Ga5Sb3Se3 (Pmm2) | PET-OMat-S (machine-learned potential) | mean atomic volume: 29.5 Å3/atom
Fr2TaCl6 (Fm-3m), S substituting for Cl, 1 in 24 | HSE03 (remark: doubtful: the cells may be in different spin or electronic states, so their differences needn't come from the stated change) | density of states within about 0.4 eV of the Fermi energy: 0.549 states/eV per atom
V-Mo-Mn compound V4MoMn5 (P4/mmm), (110) surface, 8.1 Å thick layer | DFT-HSE06 | calculated Eg: 0.00 eV
Ni5AsTe2, sheet | DFT (LDA) | E_vac − EF: 4.06 eV
Rh-Co compound RhCo4 (R-3m), (0001) surface, 10.1 Å thick layer | DFT-r2SCAN | magnetic moment per atom: 1.56 μ_B/atom
RbK2PtO4 (rubidium potassium platinum oxide) (I-4m2), (100) surface, 9.5 Å thick layer | MACE-MPA-0 (machine-learned potential) | surface formation energy: 0.54 J/m²
(110)-oriented tetratantalum hafnium pentacarbide surface (I4/mmm), 8.9 Å thick layer | DFT-r2SCAN | E_vac − EF: 3.37 eV
(110)-oriented aluminum nitride surface (P42/mnm), 9.4 Å thick layer | AM05 (remark: doubtful: it includes the strain energy of another functional's geometry) | surface formation energy: 2.69 J/m²
ordered Zr0.4Ti0.6O (C2/m) | DFT-PBEsol | ΔHf: -2.60 eV per atom
Cd3SSe2 (P3m1), P substituting for Se (site 2 of 4), 8.33% P | DFT-PBEsol (remark: doubtful: the moment doesn't fit the electron count, so bands are partly filled on this k-mesh) | net spin magnetization integrated over the cell: 0.552 Bohr magnetons | largest atomic spin magnetic moment: 0.076 Bohr magnetons
TlCuS (thallium copper sulfide) (P4/nmm), two-dimensional structure, 1L | GW (G0W0 from PBEsol) | calculated Eg: 1.27 eV
RbMgIrCl6 (rubidium magnesium iridium chloride) (P312) | DFT (LDA) (remark: doubtful) | hole conductivity effective mass (directional harmonic mean): 3.334 mₑ
Li2CaBr4 (lithium calcium bromide) (C2/m), (110) surface, 8.1 Å thick layer | DFT-r2SCAN | conduction band minimum below the vacuum level: 2.14 eV
AuNiSb (F-43m), neutral Sb vacancy, 24-atom cell | DFT-r2SCAN | mean outward displacement of first-shell atoms from the defect site: 0.078 Å | maximum atomic displacement in the host lattice: 0.119 Å
Sr2Ca2Mg2P2BiSb (Cm) | DFT-HSE06 | calculated Eg: 1.31 eV
La-Hf-Zn compound LaHf2Zn9 (R-3m) | DFT-r2SCAN | density of states within about 0.4 eV of the Fermi energy: 0.617 states/eV per atom
Au-Ag-In compound Au3Ag2In2 (P-1) | PET-MAD-S 1.6 (machine-learned potential) | mean atomic volume: 18.8 Å3/atom
CaMgSe2 (calcium magnesium selenide) (Amm2) | DFT-HSE06 | calculated Eg: 2.90 eV
Fr3Cu3As2 (francium copper arsenide) (R-3m), neutral H interstitial (H_i), supercell size: 32 atoms, reference: pure elements | r2SCAN+rVV10 (remark: doubtful: it includes the strain energy of another functional's geometry) | formation enthalpy: 1.20 eV
(010)-oriented calcium tungstate surface (P2/c), 17.3 Å thick layer | revTPSS (remark: doubtful: it includes the strain energy of another functional's geometry) | surface formation energy: 0.39 J/m²
Ag2AsSe3 (Imm2) | r2SCAN+SOC | density of states within about 0.2 eV of the Fermi energy: 0.413 states/eV per atom
Li-Ba-Bi compound LiBaBi (P4/nmm), (100) surface, 7.5 Å thick layer | HISS | calculated min. direct gap: 1.334 eV
TiMo2Se2Te4 (P3m1), neutral Te monovacancy (V_Te) (site 1 of 4), supercell size: 36 atoms, reference: pure elements | r2SCAN+rVV10 | formation enthalpy: 2.90 eV
Ta-Nb compound TaNb6 (I4/mmm), neutral Ta monovacancy (V_Ta), calculated in a cell of 35 atoms | r2SCAN+SOC | density of states within about 0.4 eV of the Fermi energy: 1.305 states/eV per atom